{"formula": "monoclinic CuIn5Te8", "sg": "C2", "xc": "r²SCAN+rVV10", "ΔH_f [eV/atom]": -0.40}
{"formula": "TiS", "sg": "P4/nmm", "xc": "r2SCAN", "ΔH_f [eV/atom]": -1.48, "measured": "TiS (P63/mmc): formation enthalpy = -65 kcal/mol, or -1.41 eV/atom (298 K)"}
{"formula": "Mn3Pt7", "sg": "C2/m", "xc": "r2SCAN", "ΔH_f [eV/atom]": -0.55}
{"formula": "monoclinic Zn2Al2S5", "sg": "P2_1", "xc": "r2SCAN", "ΔH_f [eV/atom]": -1.14}
{"formula": "MgGeSb2", "sg": "I-42d", "xc": "r2SCAN", "ΔH_f [eV/atom]": -0.14}
{"formula": "orthorhombic K2AuSb", "sg": "Cmcm", "xc": "r2SCAN", "ΔH_f [eV/atom]": -0.62}
{"formula": "triclinic AuInF6", "sg": "P-1", "case": "spin polarization neglected", "xc": "r2SCAN", "ΔH_f [eV/atom]": -1.90}
{"formula": "hexagonal MnAu12Zn3", "sg": "P-6m2", "xc": "r2SCAN", "ΔH_f [eV/atom]": -0.14}
{"formula": "orthorhombic FeAlTiO5", "sg": "Cmc2_1", "xc": "r²SCAN+U", "ΔH_f [eV/atom]": -2.79}
{"formula": "orthorhombic YMg4Pd", "sg": "Pmma", "xc": "MS2", "ΔH_f [eV/atom]": -0.32}
{"formula": "orthorhombic Cs2Pd3S4", "sg": "Fmmm", "xc": "r²SCAN+rVV10", "ΔH_f [eV/atom]": -0.90}
{"formula": "Ra3Lu4O9", "sg": "R-3", "xc": "r²SCAN+rVV10", "ΔH_f [eV/atom]": -3.50}
{"formula": "chalcopyrite AgInTe2", "xc": "r²SCAN+rVV10", "ΔH_f [eV/atom]": -0.33, "measured": "formation enthalpy = -123 kJ/mol"}
{"formula": "Co2ZnB", "sg": "C2/m", "xc": "r²SCAN+rVV10", "ΔH_f [eV/atom]": -0.14}
{"formula": "rhombohedral Mg2TeSe", "sg": "R3m", "xc": "HSE06+D3", "ΔH_f [eV/atom]": -1.16}
{"formula": "alpha-Zr", "xc": "r²SCAN+rVV10", "ΔH_f [eV/atom]": 0.01}
{"formula": "hexagonal La3AgSnSe7", "sg": "P6_3", "xc": "HSE06", "ΔH_f [eV/atom]": -1.60}
{"formula": "orthorhombic Sr16OsV7O32", "sg": "Pmmm", "xc": "r²SCAN+U", "ΔH_f [eV/atom]": -2.94}
{"formula": "hexagonal WIrB4", "sg": "P-6m2", "xc": "r2SCAN", "ΔH_f [eV/atom]": -0.24}
{"formula": "HoTh2Si2", "sg": "P4/mbm", "xc": "r2SCAN", "ΔH_f [eV/atom]": -0.72}
{"formula": "rhombohedral AlSiS", "sg": "R-3m", "xc": "r²SCAN+rVV10", "ΔH_f [eV/atom]": -0.68}
{"formula": "Y16Rh15In", "sg": "Fm-3m", "xc": "r2SCAN", "ΔH_f [eV/atom]": -0.84}
{"formula": "rhombohedral Ba2PdZn", "sg": "R3m", "xc": "r²SCAN+rVV10", "ΔH_f [eV/atom]": -0.43}
{"formula": "rhombohedral ZrNb2Fe9", "sg": "R-3m", "xc": "r2SCAN", "ΔH_f [eV/atom]": -0.04}